Crystal	Space group	System	measured	Functional	Result
InSe	Pnnm	-	InSe (phase not stated): formation enthalpy -118 kJ/mol, or -0.6115 eV/atom (powder, 298.15 K, uncertainty 13 kJ/mol, auxiliary data not documented, oxygen combustion calorimetry)	r²SCAN+D4	formation energy -0.64 eV per atom
In$_2$PdCuAu$_6$	P3m1	1 + 1 superlattice	-	DFT (PBEsol)	calculated band gap 0.00 eV